La₂Au [No. 36]; DFT (r2SCAN); resistivity times mean free path along worst axis 31.0 ×10⁻¹⁶ Ω m²
Ni2RhS4 [Imma]; DFT (r2SCAN); nearest neighbours (Ni–S) 2.17 Å; nearest neighbours (Rh–S) 2.34 Å
MgCr2Ir3 [P4/mmm]; DFT (r2SCAN); field gradient Vzz (Mg) -0.54 ×10²¹ V/m²; field gradient's asymmetry (Mg) 0.00; quadrupole coupling size (Mg) 2.61 MHz; highest NQR line (Mg) 0.784 MHz; field gradient Vzz (Cr) -1.51 ×10²¹ V/m²; field gradient's asymmetry (Cr) 0.00
BaPd₃P₂ [No. 12]; DFT (r2SCAN); interband ε2 (3 eV) 7.5; interband ε2 (5 eV) 5.5